Calculated properties

A surface Hf atom (bonded to 7 O; 1.5 Å below the adsorbate-free surface's top heavy atom) beside intact adsorbed WCl6 on hydroxylated m-HfO$_{2}$(-111) slab with 2.3 singly coordinated and 2.3 bridge-bonded OH groups per nm² of surface (at a coverage of 0.76/nm²) was studied in HSE06 ΔSCF on r²SCAN+rVV10 geometries (remark: its lab check passed, but had no case like this; its calibration, in a metal, may not carry over; at best metastable, as a reacted form is lower; a bond of the surface opens; less sure for a transition metal in a compound), where its Hf 4f7/2 binding energy (referenced to the vacuum level of the adsorbate-free surface, calibrated to one measured line) equals 21.02 eV.